According to r2SCAN meta-GGA, Ba2YAgO4 (space group P4/mmm) has a net magnetization of 0.00 μ_B/atom.
According to vdW-DF-cx, InAsSe (space group C2/m) has a net magnetization of 0.00 μ_B/atom.